compound	space group	case	method	remark	top zone-centre optical mode [cm⁻¹]
BCo$_6$Ge$_2$	P-62m	-	PET-OMat-S (machine-learned potential)	without LO-TO splitting	606
AgMgRbTe$_2$	I-4m2	-	DFT (PBEsol)	without LO-TO splitting	256
CeCu2P2	I4/mmm	-	PET-OMat-S (machine-learned potential)	without LO-TO splitting	271
Cr$_6$In$_6$NP$_2$	C2/m	-	PET-OMat-S (machine-learned potential)	without LO-TO splitting	513
HfO$_6$SiZn$_2$	R3	-	SevenNet-0 (machine-learned potential)	without LO-TO splitting	772
C$_5$GeSi$_4$Sn$_2$	Pmm2	-	DFT (PBEsol)	without LO-TO splitting	784
C$_{32}$H$_{26}$P$_2$O$_4$	P-1	-	HSE06+D3(BJ)	without LO-TO splitting	3264
Ni$_3$S$_4$Zn	P-43m	-	PET-OMat-S (machine-learned potential)	without LO-TO splitting	327
O$_8$Sr$_2$Ti$_3$	C2/m	-	MACE-MPA-0 (machine-learned potential)	without LO-TO splitting	633
Mg$_4$NiSc$_5$	P4/mmm	-	hybrid DFT (HSE06)	without LO-TO splitting	266
CsNa2CdF5	Immm	-	PET-MAD-S 1.6 (machine-learned potential)	without LO-TO splitting	460
AuTi$_2$V	Ama2	-	DFT (PBEsol)	without LO-TO splitting	346
CoLiNi$_2$	P4/mmm	-	PET-OMat-S (machine-learned potential)	without LO-TO splitting	399
GeH$_6$Sr	R-3m	-	PET-MAD-S 1.6 (machine-learned potential)	without LO-TO splitting	1712
Al$_4$CaCo$_4$N$_8$Sr	P1	-	SevenNet-0 (machine-learned potential)	without LO-TO splitting	616
Ce$_2$Co$_2$GeH$_2$Sn	P4mm	-	SevenNet-l3i5 (machine-learned potential)	without LO-TO splitting	947
B$_2$Ga$_5$N$_8$Sc	P3m1	-	PET-OMat-S (machine-learned potential)	without LO-TO splitting	1148
AsSb2Te4	R-3m	-	r2SCAN+rVV10	without LO-TO splitting	156
Ge$_2$HfTaV$_2$	P4mm	-	PET-OMAD-S (machine-learned potential)	without LO-TO splitting	309
CuLuP$_2$	P4/nmm	-	hybrid DFT (HSE06)	without LO-TO splitting	312
BaCaPb	P4/nmm	-	PET-OMat-S (machine-learned potential)	without LO-TO splitting	175
NiReS4	Cmmm	-	PET-OMat-S (machine-learned potential)	without LO-TO splitting	411
CoGaNi$_2$	P4/mmm	-3% (001) biaxial strain, out-of-plane dimension fixed	DFT (PBEsol)	without LO-TO splitting	328
Xe	P6$_3$/mmc	pressure: 3 GPa	r2SCAN+D3(BJ)	without LO-TO splitting	89